| crystal | symmetry | system | functional | remark | result |
|---|---|---|---|---|---|
| Ti<sub>3</sub>Ag<sub>4</sub> | I4/mmm | neutral Ti vacancy (next to 6 Ag and 8 Ti), 35-atom supercell | DFT-PBEsol | - | density of electronic states g(E) within roughly 0.4 eV on either side of the Fermi level 0.804 states/eV per atom; electron spin polarization in an energy window around E<sub>F</sub> 6.25 %; net magnetic moment of the simulation cell (spin only) 4.316 μ_B; largest single-site spin moment (m<sub>max</sub>) 0.620 μ_B |
| ZnSnPSb | Cc | (010) surface, 4.2 Å film | DFT-HSE06 | - | computed direct gap E<sub>g</sub>,dir 1.533 eV |
| Au<sub>3</sub>Ge | P6<sub>3</sub>/mmc | - | DFT-PBEsol | - | density of electronic states g(E) within roughly 0.4 eV on either side of the Fermi level 0.323 states/eV per atom |
| BaZnS2O8 | P-3 | neutral S vacancy, 36-atom cell | vdW-DF-C09 | - | net magnetic moment of the simulation cell (spin only) 6 μ_B; largest single-site spin moment (m<sub>max</sub>) 1.399 μ_B |
| Ti<sub>5</sub>Ta<sub>3</sub>C<sub>4</sub> | Cm | neutral C vacancy (next to 1 Ta and 5 Ti), 24-atom supercell | mBEEF | - | density of electronic states g(E) within roughly 0.4 eV on either side of the Fermi level 0.704 states/eV per atom |
| Y2Ni2Sn | Immm | - | r2SCAN+rVV10 | - | density of electronic states g(E) within roughly 0.2 eV on either side of the Fermi level 0.665 states/eV per atom |
| Ba2SrIn2AsP3 | Cm | - | MACE-MPA-0+D3(BJ) (machine-learned potential) | - | volume per atom 28.2 Å³ per atom |
| yttrium orthoaluminate (YAlO<sub>3</sub>) | Pnma | Pd on the Al site, 1 out of 8 | HISS | doubtful | computed largest eigenvalue gap in the neighborhood of the Fermi level 3.324 eV |
| Ta<sub>2</sub>WTiC<sub>4</sub> | I-4m2 | - | PET-MAD-S 1.6 (machine-learned potential) | - | G<sub>H</sub> 160.4 GPa; VRH Young's modulus 401.4 GPa; C<sub>11</sub> 632.8 GPa; C<sub>12</sub> 94.45 GPa; C<sub>13</sub> 83.29 GPa; C<sub>33</sub> 630.6 GPa |
| AuNiBi2 | P-3m1 | (10-10) surface, 11.3 Å film | HSEsol+SOC | - | E<sub>vac</sub> − E<sub>F</sub> 4.24 eV |
| CuNO3 | R-3c | Cd substituting for Cu, 1 in 8 | WC | doubtful: it includes the strain energy of another functional's geometry | ΔE<sub>sub</sub> -0.51 eV |
| In<sub>3</sub>Al<sub>5</sub>P<sub>6</sub>Sb<sub>2</sub> | Cm | neutral Cu interstitial, 48-atom supercell | r2SCAN+SOC | doubtful: a label or description may not fit the structure that was computed | density of electronic states g(E) within roughly 0.4 eV on either side of the Fermi level 0.065 states/eV per atom |
| HfTi<sub>2</sub>AlN | Cmcm | - | DFT-r2SCAN | - | cell parameter a 3.125 Å; unit cell dimension b 10.78 Å; cell length c 8.757 Å |
| FeSi-type cobalt monosilicide | - | Cd on the Si site, 1 out of 16 | DFT-r2SCAN | - | cell parameter a 4.429 Å; average bond length at the dopant site (13 nearest neighbors) 2.630 Å; relative change in volume per atom 3.205 % |
| V2Co2Au | P4/mbm | - | DFT-PBEsol | - | compression modulus 231 GPa |
| CuBiO<sub>3</sub> | - | (001) surface slab, ~13 Å thick, indexed on the ordered crystal's axes, outermost Bi replaced by P | HSEsol+SOC | - | ionisation energy 7.51 eV |
| MgAuCu2 | P4/mmm | neutral N interstitial, 32-atom cell, from the pure elements | DFT (LDA) | doubtful: it includes the strain energy of another functional's geometry | defect formation energy -0.43 eV |
| Sc<sub>2</sub>LiGa<sub>2</sub> | P4/mbm | - | DFT-r2SCAN | - | cell parameter a 6.855 Å; cell length c 4.092 Å; D<sub>calc</sub> 4.081 g/cm^3; average nearest-neighbour interatomic distance 2.708 Å; mean nearest-neighbour (NN) distance of gallium for a coordination number of 9 2.804 Å |
| MgVPd14 | P4/mmm | - | r2SCAN+D3(BJ) | - | density of electronic states g(E) within roughly 0.4 eV on either side of the Fermi level 1.125 states/eV per atom; electron spin polarization in an energy window around E<sub>F</sub> 20.27 %; largest single-site spin moment (m<sub>max</sub>) 1.698 μ_B |
| Pt<sub>2</sub>AgCuAl<sub>4</sub> | Pmm2 | - | vdW-DF3-opt2 | - | density of electronic states g(E) within roughly 0.4 eV on either side of the Fermi level 0.294 states/eV per atom |
| La<sub>5</sub>Zn<sub>2</sub>Sn | I4/mcm | Cu on the Zn site, 1 out of 8 | DFT-PBEsol | - | density of electronic states g(E) within roughly 0.4 eV on either side of the Fermi level 1.250 states/eV per atom |
| NaIn<sub>2</sub>GaI<sub>4</sub> | P2/m | neutral I vacancy (next to 1 Ga, 3 In and 2 Na), 32-atom supercell | vdW-DF-C09 | - | net magnetic moment of the simulation cell (spin only) 1 μ_B; largest single-site spin moment (m<sub>max</sub>) 0.278 μ_B |
| WGa<sub>4</sub> | Im-3m | Mn on the W site, 1 out of 5 | DFT-r2SCAN | - | computed energy of the lowest unoccupied state relative to the highest occupied state 0.000 eV |
| Au<sub>5</sub>Cu | - | (100) surface slab, about 10 Å thick, with palladium in place of the outermost gold | DFT-PBEsol | - | E<sub>vac</sub> − E<sub>F</sub> 5.07 eV |